HSE06 predicts that tetragonal AgCuAl2Se4 in I-42m, No. 121 has a mean electron mass of 0.17 m_e.